Simulation summary

1. TaMn4Al3 (space group No. 123): WC calculated VBM–CBM gap 0.00 eV
2. LuAgSe2 (space group No. 113): HSE06 calculated VBM–CBM gap 1.95 eV
3. Nb5Ir (space group No. 65), at 8 GPa: r2SCAN calculated VBM–CBM gap 0.00 eV
4. ordered Ga0.875Al0.125Te0.25Se0.75 (space group No. 156), +2% uniaxial strain along [1-100], other dimensions held: r2SCAN+D3(BJ) calculated VBM–CBM gap 1.01 eV
5. NbPdAg (space group No. 107), on the lattice of ZrPdAg: rMS-RPBEl calculated VBM–CBM gap 0.00 eV
6. WNbSSe3 (space group No. 12): GFN1-xTB (tight binding) calculated VBM–CBM gap 0.00 eV
7. C3H6CrN2O6 (space group No. 11): HSE06 calculated VBM–CBM gap 2.85 eV
8. Co4PtPd4 (space group No. 139): GAM calculated VBM–CBM gap 0.00 eV
9. C14H18Br2N2Pd (space group No. 2), at 2 GPa: B1WC calculated VBM–CBM gap 3.62 eV
10. PtCu3Al (space group Imm2), +3.38% shear strain between [001] and [100]: HSE06 calculated VBM–CBM gap 0.00 eV
11. Ce2AgAuSn2 (space group P3m1): HSE06 calculated VBM–CBM gap 0.00 eV
12. Rb2TiBrCl5 (space group No. 107), +2.25% uniaxial strain along [110]: DD-r2SCANH calculated VBM–CBM gap 4.58 eV